According to the Bethe-Salpeter equation (on r²SCAN's bands), bazirite (BaZrSi3O9) (gap: G0W0) has a binding energy of the lowest singlet exciton by the Bethe-Salpeter equation of 1.469 eV, a height of the first bright exciton above the lowest singlet of 21 meV, a separation of the lowest singlet from the first that isn't dark of 21 meV, a total oscillator strength of the first bright exciton of 0.71 per nm³, a best-polarised oscillator strength of the first bright exciton of 2.1 per nm³ and a height of the lowest singlet exciton above the lowest triplet of 226.2 meV.